Task: estimate the r2SCAN result for an In dangling bond with two P and one O back bonds near the interface between Al₂O₃ and In-terminated InP(001) (0.4 Å into the InP from interface 2, the lower cation-terminated (001) face of InP against Al2O3, total charge +1, reaction: In-H + H on an anion → bare In + H2) (remark: one path at one site in one model; only H's modes are counted; not checked against measurements).
Answer: zero-point correction to the forward barrier (with hydrogen) -0.063 eV, zero-point correction to the forward barrier (with deuterium) -0.045 eV, zero-point correction to the reverse barrier (with hydrogen) 0.014 eV, zero-point correction to the reverse barrier (with deuterium) 0.010 eV, zero-point correction to the reaction energy (with hydrogen) -0.078 eV and zero-point correction to the reaction energy (with deuterium) -0.055 eV

Task: estimate the r2SCAN result for a near-interface Si dangling bond with three O back-bonds at SiO₂/Si-strained Si₀.₇₅Ge₀.₂₅(001) (3.6 Å into the amorphous SiO2 from interface 2, total charge 0, reaction: Si-H + NH3 → Si-NH2 + H2) (remark: one path at one site in one model; the reactants have a lower arrangement; the products have a lower arrangement; only H's modes are counted; not checked against measurements).
Answer: zero-point correction to the forward barrier (with hydrogen) -0.177 eV, zero-point correction to the forward barrier (with deuterium) -0.125 eV, zero-point correction to the reverse barrier (with hydrogen) 0.009 eV, zero-point correction to the reverse barrier (with deuterium) 0.007 eV, zero-point correction to the reaction energy (with hydrogen) -0.186 eV and zero-point correction to the reaction energy (with deuterium) -0.132 eV

Q: What does r2SCAN give for a three-Ga-backed As dangling-bond trap near the HfO₂-on-GaAs(110) interface (1.3 Å into the GaAs from interface 1, the upper (110) face of GaAs against HfO2, total charge +1, reaction: As-H + H on an anion → bare As + H2) (remark: one path at one site in one model; HSE06 and r2SCAN have different tops; only H's modes are counted; not checked against measurements)?
A: The zero-point correction to the forward barrier (with hydrogen) is -0.151 eV, the zero-point correction to the forward barrier (with deuterium) is -0.107 eV, the zero-point correction to the reverse barrier (with hydrogen) is -0.052 eV, the zero-point correction to the reverse barrier (with deuterium) is -0.037 eV, the zero-point correction to the reaction energy (with hydrogen) is -0.099 eV and the zero-point correction to the reaction energy (with deuterium) is -0.070 eV.